[SevenNet-0 (machine-learned potential)] TiGe (space group #194): cell volume per atom = 22 Å³/atom
[vdW-DF-cx] Sn5O6 (space group #14), +2.4% uniaxial strain along [001]: calculated band gap = 1.6 eV
[r²SCAN] ScPdSn (space group #216), on the lattice of ThPdSn: electronic density of states near the Fermi level (within about 0.2 eV) = 0.968 states/eV per atom, average Fermi velocity = 3.405 10⁵ m/s
[HSE06@PBE] CaTi2O4-type MgAl2O4: calculated smallest valence-to-conduction band gap at the same k-point = 7.098 eV
[PBE] tetragonal perovskite SrHfO3: formation energy = -3.4 eV/atom; vs experimental value: SrHfO3 (monoclinic): formation enthalpy -1783.6 kJ/mol, or -3.6972 eV/atom (298 K)
[PBEsol] WMo7Ir5Pt3 (space group Pm), +2% uniaxial strain along [001]: lattice constant a = 6.524 Å, b = 2.727 Å, cell length c = 13.39 Å, theoretical density = 16.82 g cm⁻³, mean nearest-neighbour (NN) spacing = 2.694 Å, smallest first-neighbour distance of molybdenum = 2.643 Å
[GFN1-xTB (tight binding)] 2H-WSSe (space group P63mc), +2% biaxial strain in the (0001) plane (remark: doubtful: it relaxed to a cell whose proportions differ from the given one's by over 8%): lowest q = 0 optical phonon frequency ν_opt (minus sign if imaginary) = 21.98 cm^-1
[r²SCAN] CdH2O2, sheet: EA = 1.8 eV